At the PBEsol level, Sc-doped tetragonal (P42/nmc) HfO₂ with Sc on 6.25% of cation sites and compensating vacancies on 1.56% of O sites (in-plane cell vectors of the polar phase's (111) plane scaled by +1% biaxial strain, own orientation of lowest energy, one special quasi-random Hf₃₀Sc₂O₆₃ cell) (remark: the same calculation in r2SCAN+rVV10 missed its lab check; the tetragonal cell is distorted, and is tetragonal only on average) shows an average clamped static dielectric constant of 31.6, an out-of-plane static dielectric constant (constant strain, fourfold axis ~55° from the surface normal) of 33.6, a lowest principal low-frequency permittivity at constant strain, electronic plus ionic of 21.2, an intermediate principal clamped static permittivity ε^S of 35.2 and a highest principal component of the static clamped-strain permittivity of 38.5. According to LDA, monoclinic (P21/c) Hf0.5Zr0.5O2 with Y on 9.38% of the cation sites and P on 9.38% of the cation sites (stress-free, one quasi-random Hf13Zr13Y3P3O64 cell) (remark: a more distorted form of the stress-free monoclinic phase is lower) has an average clamped static dielectric constant of 19.1, a lowest principal low-frequency permittivity at constant strain, electronic plus ionic of 16.3, an intermediate principal clamped static permittivity ε^S of 17.6 and a highest principal component of the static clamped-strain permittivity of 23.2. At the r2SCAN+rVV10 level, t-phase (P42/nmc) ZrO₂ with Y and Si dopants on 6.25% and 3.12% of the cation sites and compensating vacancies on 1.56% of the O sublattice (no applied stress, one SQS realization with cell contents Zr₂₉Y₂SiO₆₃) (remark: this method missed its lab check) shows an average clamped static dielectric constant of 36.2, a lowest principal low-frequency permittivity at constant strain, electronic plus ionic of 22.7, an intermediate principal clamped static permittivity ε^S of 41.0 and a highest principal component of the static clamped-strain permittivity of 45.1. According to LDA, tetragonal (P42/nmc) Hf0.5Zr0.5O2 (clamped to the polar phase's (001) plane at -1% biaxial strain, in its own lowest orientation, one quasi-random Hf16Zr16O64 cell) (remark: the same calculation in r2SCAN+rVV10 missed its lab check) has an average clamped static dielectric constant of 43.8, a strain-clamped static relative permittivity normal to the film, fourfold axis perpendicular to the film normal of 59.3, a lowest principal low-frequency permittivity at constant strain, electronic plus ionic of 18.9, an intermediate principal clamped static permittivity ε^S of 53.2 and a highest principal component of the static clamped-strain permittivity of 59.3. At the PBEsol level, polar orthorhombic (Pca21) Hf0.5Zr0.5O2 with Ce on 6.25% of the cation sites ((111) film at +3% biaxial strain, one quasi-random Hf15Zr15Ce2O64 cell) (remark: not checked against measurements) shows an average clamped static dielectric constant of 31.3, a through-thickness static dielectric constant at fixed strain of 29.6, an orientationally averaged ε∞ of 5.47, a κ along the long axis a (static, fixed strain) of 24.2, a low-frequency dielectric constant along [010], clamped cell of 34.1 and a polar-axis (c) static dielectric constant, strain-clamped of 35.8. According to PBEsol, polar orthorhombic (Pca21) HfO2 with Y on 6.25% of the cation sites and compensating vacancies on 1.56% of the O sites ((111) film at +2% biaxial strain, one quasi-random Hf30Y2O63 cell) (remark: not checked against measurements) has an average clamped static dielectric constant of 25.7, a through-thickness static dielectric constant at fixed strain of 23.8, an orientationally averaged ε∞ of 5.05, a κ along the long axis a (static, fixed strain) of 21.4, a low-frequency dielectric constant along [010], clamped cell of 27.4 and a polar-axis (c) static dielectric constant, strain-clamped of 28.3. According to r2SCAN, Y-substituted polar orthorhombic Hf₀.₅Zr₀.₅O₂ with Y on 12.5% of cation sites and 3.12% of the O sites vacant to compensate it (no applied stress, one SQS realization with cell contents Hf₁₄Zr₁₄Y₄O₆₂) has an average clamped static dielectric constant of 24.7, a κ along the long axis a (static, fixed strain) of 20.8, a low-frequency dielectric constant along [010], clamped cell of 24.8 and a polar-axis (c) static dielectric constant, strain-clamped of 28.6. At the LDA level, polar orthorhombic (Pca21) ZrO2 with Al on 6.25% of the cation sites, compensating vacancies on 1.56% of the O sites and uncompensated vacancies on 3.12% of the O sites (stress-free, one quasi-random Zr30Al2O61 cell) (remark: not checked against measurements) shows an average clamped static dielectric constant of 26.3, an orientationally averaged ε∞ of 6.12, a κ along the long axis a (static, fixed strain) of 21.4, a low-frequency dielectric constant along [010], clamped cell of 27.3 and a polar-axis (c) static dielectric constant, strain-clamped of 30.3. According to r2SCAN+rVV10 with PBEsol's Born charges and ε∞, perovskite BaTiO₃ with 4 Ba replaced by Ca in a supercell of 8 formula units (one quasi-random cell, stress-free, space group Pmm2, pseudocubic axes a ≤ b ≤ c, single domain at 0 K and fixed strain) (remark: this method missed its lab check; the perovskite cell's tilts and polarity may come from its cation order; the cell is polar, so this may be a frozen ferroelectric's response) has an average static dielectric constant of 96.1, a static dielectric tensor component εaa of 109, a total (electronic + ionic) dielectric constant along b of 155 and a static dielectric tensor component εcc of 24.6. At the r2SCAN+rVV10 level, monoclinic Hf₀.₅Zr₀.₅O₂, space group P21/c, with Ti substituted on 18.8% of the cation sublattice (no applied stress, one SQS realization with cell contents Hf₁₃Zr₁₃Ti₆O₆₄) shows an average clamped static dielectric constant of 21.5, a lowest principal low-frequency permittivity at constant strain, electronic plus ionic of 16.6, an intermediate principal clamped static permittivity ε^S of 22.4 and a highest principal component of the static clamped-strain permittivity of 25.4. According to r2SCAN+rVV10 with PBEsol's Born charges and ε∞, MgO in the rock-salt structure with Be occupying 4 of the 16 Mg sites in the cell (lowest arrangement found, stress-free, space group Pmn21, pseudocubic axes a ≤ b ≤ c, single domain at 0 K and fixed strain) (remark: this method missed its lab check; r2SCAN+rVV10 misses the rise in permittivity seen in real (Be,Mg)O films) has an average static dielectric constant of 8.55, a static dielectric tensor component εaa of 8.51, a total (electronic + ionic) dielectric constant along b of 8.51 and a static dielectric tensor component εcc of 8.63. At the LDA level, Y-doped tetragonal (P42/nmc) ZrO₂ with Y on 6.25% of cation sites and compensating vacancies on 1.56% of O sites (in-plane cell vectors of the polar phase's (001) plane scaled by -1% biaxial strain, own orientation of lowest energy, one special quasi-random Zr₃₀Y₂O₆₃ cell) (remark: the same calculation in r2SCAN+rVV10 missed its lab check) shows an average clamped static dielectric constant of 35.9, a strain-clamped static relative permittivity normal to the film, fourfold axis perpendicular to the film normal of 43.6, a lowest principal low-frequency permittivity at constant strain, electronic plus ionic of 22.2, an intermediate principal clamped static permittivity ε^S of 40.6 and a highest principal component of the static clamped-strain permittivity of 45.0. According to r2SCAN+rVV10 with PBEsol's Born charges and ε∞, anatase TiO₂ with 1 Ti replaced by Sn in a supercell of 16 formula units (stress-free, space group P-4m2, the ideal anatase cell's axes a ≤ b, single domain at 0 K and fixed strain) (remark: this method missed its lab check) has an average static dielectric constant of 45.8, a static dielectric tensor component εaa of 55.8, a total (electronic + ionic) dielectric constant along b of 55.8 and a static dielectric tensor component εcc of 25.8. According to r2SCAN+rVV10 with PBEsol's Born charges and ε∞, a periodic stack of TiO₂ and GeO₂ (100) layers sharing one rutile lattice (2 and 2 cation planes in turn, stress-free, space group Pmn21, the ideal rutile cell's axes, single domain at 0 K and fixed strain) (remark: this method missed its lab check; undoped rutile TiO2 comes out much too soft) has an average static dielectric constant of 51.2, a static εr normal to the layers of 25.8, a static dielectric tensor component εaa of 25.8, a total (electronic + ionic) dielectric constant along b of 31.3 and a static dielectric tensor component εcc of 96.5. At the LDA level, rutile TiO2 with 1 Te for Ti in 8 formula units (stress-free, space group C2/m, the ideal rutile cell's axes a ≤ b, single domain at 0 K and fixed strain) (remark: the same calculation in r2SCAN+rVV10 missed its lab check; functionals disagree over twofold along one direction; functionals disagree on whether it's polar; the gap is narrow, which makes responses unsure; undoped rutile TiO2 comes out much too soft) shows an average static dielectric constant of 264, a static dielectric tensor component εaa of 226, a total (electronic + ionic) dielectric constant along b of 226 and a static dielectric tensor component εcc of 340. According to PBEsol, Er-doped tetragonal (P42/nmc) ZrO₂ with Er on 12.5% of cation sites and compensating vacancies on 3.12% of O sites (no applied stress, one SQS realization with cell contents Zr₂₈Er₄O₆₂) (remark: the same calculation in r2SCAN+rVV10 missed its lab check) has an average clamped static dielectric constant of 38.3, a lowest principal low-frequency permittivity at constant strain, electronic plus ionic of 29.0, an intermediate principal clamped static permittivity ε^S of 38.9 and a highest principal component of the static clamped-strain permittivity of 47.0. At the PBEsol level, baddeleyite-type (P21/c) ZrO₂ with La substituting 6.25% of the cations, dopant-compensating vacancies on 1.56% of the O sites and additional uncompensated vacancies on 1.56% of the O sites (no applied stress, one SQS realization with cell contents Zr₃₀La₂O₆₂) (remark: not checked against measurements; the gap is narrow, which makes responses unsure) shows an average clamped static dielectric constant of 23.4, an orientationally averaged ε∞ of 6.62, a lowest principal low-frequency permittivity at constant strain, electronic plus ionic of 18.6, an intermediate principal clamped static permittivity ε^S of 23.8 and a highest principal component of the static clamped-strain permittivity of 27.7. According to PBEsol, a periodic stack of TiO₂ and SnO₂ (100) layers sharing one rutile lattice (3 and 3 cation planes in turn, stress-free, space group P2, the ideal rutile cell's axes, single domain at 0 K and fixed strain) (remark: the same calculation in r2SCAN+rVV10 missed its lab check; the cell is polar, so this may be a frozen ferroelectric's response; undoped rutile TiO2 comes out much too soft) has an average static dielectric constant of 30.6, a static εr normal to the layers of 21.9, a static dielectric tensor component εaa of 21.9, a total (electronic + ionic) dielectric constant along b of 36.9 and a static dielectric tensor component εcc of 32.8. At the PBEsol level, tetragonal (P42/nmc) Hf0.5Zr0.5O2 with Si on 12.5% of the cation sites (stress-free, one quasi-random Hf14Zr14Si4O64 cell) (remark: the same calculation in r2SCAN+rVV10 missed its lab check; the tetragonal cell is distorted, and is tetragonal only on average; the cell is held, and may deform if free) shows an average clamped static dielectric constant of 31.1, a lowest principal low-frequency permittivity at constant strain, electronic plus ionic of 20.7, an intermediate principal clamped static permittivity ε^S of 35.1 and a highest principal component of the static clamped-strain permittivity of 37.5. At the PBEsol level, polar orthorhombic (Pca21) Hf0.5Zr0.5O2 with Ca on 3.12% of the cation sites and compensating vacancies on 1.56% of the O sites ((001) film at +2% biaxial strain, one quasi-random Zr16Hf15CaO63 cell) (remark: not checked against measurements) shows an average clamped static dielectric constant of 26.9, a through-thickness static dielectric constant at fixed strain of 27.6, an orientationally averaged ε∞ of 5.25, a κ along the long axis a (static, fixed strain) of 22.7, a low-frequency dielectric constant along [010], clamped cell of 30.3 and a polar-axis (c) static dielectric constant, strain-clamped of 27.6. At the r2SCAN+rVV10 level, monoclinic Hf₀.₇₅Zr₀.₂₅O₂, space group P21/c, doped with aluminum (12.5% of cation sites) and containing 3.12% compensating oxygen vacancies (no applied stress, one SQS realization with cell contents Hf₂₁Zr₇Al₄O₆₂) shows an average clamped static dielectric constant of 17.7, a lowest principal low-frequency permittivity at constant strain, electronic plus ionic of 14.7, an intermediate principal clamped static permittivity ε^S of 18.2 and a highest principal component of the static clamped-strain permittivity of 20.3. According to LDA, polar orthorhombic (Pca21) Hf0.5Zr0.5O2 with Ge on 6.25% of the cation sites and uncompensated vacancies on 1.56% of the O sites (stress-free, one quasi-random Hf15Zr15Ge2O63 cell) (remark: not checked against measurements) has an average clamped static dielectric constant of 25.0, an orientationally averaged ε∞ of 5.37, a κ along the long axis a (static, fixed strain) of 23.8, a low-frequency dielectric constant along [010], clamped cell of 26.0 and a polar-axis (c) static dielectric constant, strain-clamped of 25.3. According to PBEsol, the perovskite polymorph of SrTiO₃ ((111) film at +1% biaxial strain, space group P1, pseudocubic axes a ≤ b ≤ c, single domain at 0 K and fixed strain) (remark: the same calculation in r2SCAN+rVV10 missed its lab check; a very soft mode makes the permittivity uncertain normal to the film; functionals disagree over twofold along one direction; functionals disagree on how polar it is; the cell is polar, so this may be a frozen ferroelectric's response; omits the quantum motion that keeps real SrTiO3 non-polar) has an average static dielectric constant of 247, a static k value in the film thickness direction of 166, a static dielectric tensor component εaa of 162, a total (electronic + ionic) dielectric constant along b of 254 and a static dielectric tensor component εcc of 324. According to r2SCAN, monoclinic (P21/c) HfO2 with Y on 12.5% of the cation sites and compensating vacancies on 3.12% of the O sites, with the dopants filling adjacent cation planes in turn, normal to the polar phase's a axis (relaxed lattice, Hf₂₈Y₄O₆₂ simulation cell) has an average clamped static dielectric constant of 17.2, a lowest principal low-frequency permittivity at constant strain, electronic plus ionic of 14.6, an intermediate principal clamped static permittivity ε^S of 18.0 and a highest principal component of the static clamped-strain permittivity of 19.2.